First-principles data

Sb substituting for the Si of a Si dangling bond with three N back-bonds near the interface of Si3N4 on the polar faces of GaN, interface 2 between GaN (N face, (000-1)) and amorphous Si3N4, 1.0 Å into the Si3N4
functional: r²SCAN
remark: one site in one model; shallow levels aren't counted
stable charge across the gap of GaN: 0.00 e

Al2O3/GaN(0001) with Si_Ga near the interface, 6.1 Å from the Al2O3/Ga-face GaN(0001) interface (interface 1), on the GaN side
functional: HSE06
remark: one site in one model; shallow levels aren't counted
stable charge across the gap of GaN: 1 e